Crystal, Symmetry, Functional, Result
trigonal K2ZrP2O8, "P-3, trigonal", r²SCAN, "3p-projected electron count per K site in the occupied bands 6.0; potassium 3p band centre (filled states only, valence band top at zero) -11.14 eV; 4d-projected electron count per Zr site in the occupied bands 1.7; zirconium 4d band centre (filled states only, valence band top at zero) -3.79 eV; 3p-projected electron count per P site in the occupied bands 1.0; phosphorus 3p band centre (filled states only, valence band top at zero) -4.62 eV"
cubic Be17Os3, "Im-3, cubic", r²SCAN, 5d-projected electron count per Os site in the occupied bands 6.9; EF-referenced center of mass of the occupied Os 5d partial DOS -2.96 eV
LaSc5In6, Immm, r²SCAN, 5d-projected electron count per La site in the occupied bands 2.6; EF-referenced center of mass of the occupied La 5d partial DOS -2.12 eV; 4f-projected electron count per La site in the occupied bands 0.1; EF-referenced center of mass of the occupied La 4f partial DOS -1.20 eV; 3d-projected electron count per Sc site in the occupied bands 1.8; EF-referenced center of mass of the occupied Sc 3d partial DOS -1.61 eV
tetragonal IrNi9Ge2, "P4/mmm, tetragonal", r²SCAN, 4p-projected electron count per Ge site in the occupied bands 3.1; EF-referenced center of mass of the occupied Ge 4p partial DOS -4.98 eV